First-principles data

| crystal | space group | case | method | remark | result |
|---|---|---|---|---|---|
| α-Al$_2$O$_3$ | R$\bar{3}$c, rhombohedral | point defect Os$_{Al}$, net spin 1 μB at charge -4 and 2 μB at charge -5, in a metastable form at charge -4 | DD-r2SCAN + one-dimensional multiphonon theory with HSE06 coupling | one charge is never the lowest (negative U); the same atoms are lower as another defect; an unsure charge correction; the repulsion is overstated; such values missed their lab check badly, and real capture can be far faster | direct MPE electron capture cross section at 300 K (initial charge -4) 2.2e-22 cm² |
| polar orthorhombic (Pca21) HfO2 with Al on 18.8% of the cation sites and compensating vacancies on 4.69% of the O sites | - | stress-free, one quasi-random Hf26Al6O61 cell | DFT-PBEsol | not checked against measurements; the polar phase is strongly distorted | tr(ε$_∞$)/3 4.79 |
| the gas-phase silylation TiBr4 + Si2H6 → Ti(SiH3)Br3 + SiH3Br | - | - | PW6B95-D3(BJ)//ωB97X-D3(BJ) | not checked against measurements | ΔH$_{rxn}$ at 298 K 73.0 kJ/mol |
| gaseous Ru(dmbd)(CO)3 | - | dmbd: 2,3-dimethylbutadiene | PBE0-D3(BJ) | - | molecular dipole 3.04 D; E$_{HOMO}$ -6.58 eV; calculated E$_{LUMO}$ − E$_{HOMO}$ 5.87 eV; zero-point energy (ZPE) 445.9 kJ/mol; molar entropy in the standard state at 298 K 492 J/(mol K) |
| Ag | Fm$\bar{3}$m, cubic | vacancy-mediated jump of one Sb solute atom into an adjacent vacant Ag site, 2.9 Å jump with fractional vector 0, 0.5, 0.5 | RPBE + a wind-force scattering model | the same calculation in r2SCAN missed its lab check | electron-wind coefficient K = Z*$_{wind}$ ρ for current along the jump (negative for a push along the electron flow) -619 μΩ-cm |
| Pt(111), with a quarter layer of O in fcc hollows (2×2) | - | etch step HF(g) → F (on 1 Pt) + H (on 1 O) (HF splitting its H-F bond, starting over Pt and O), 1.07 nm² cell | r2SCAN+rVV10 | not checked against measurements; its electronic state is in doubt | adsorption energy of the unreacted molecule (negative = exothermic) -0.32 eV; E(product) − E(separated reactants) -0.16 eV |
| gas-phase dissociative ionization e⁻ + Fe(C4H6) → Fe + 1,3-C4H6⁺ + 2 e⁻ | - | ligand: butadiene | ωB97M-V//ωB97X-D3(BJ) | not checked against measurements; unsure, as CCSD(T) disagrees | thermochemical threshold at 0 K 9.50 eV |
| vapor-phase elimination of atomic Cl from AsCl$_2$(SH) to give AsCl(SH) | - | - | r2SCAN-D4//ωB97X-D3(BJ) | not checked against measurements | bond dissociation energy (BDE) at 0 K 3.14 eV |